Simulation summary

formula & space group & functional & m$_{e}$* [m₀] \\
\hline
Sr$_{3}$AsBi & Pmmn, No. 59 & r²SCAN & 0.23 \\
Cd$_{6}$MgZnS$_{6}$Se$_{2}$ & Fmm2, No. 42 & GGA-PBEsol & 0.12 \\